DFT results

AlLu4Mg3 (P4/mmm, tetragonal), under biaxial strain of +2.4% in the (001) plane, other dimensions fixed | r2SCAN+D3(BJ)+SOC | D(E) averaged from about 0.2 eV below to about 0.2 eV above EF: 0.719 states/eV per atom | strain energy: 9.745 meV atom⁻¹ | ⟨σ∥⟩ (tension positive): 2.629 GPa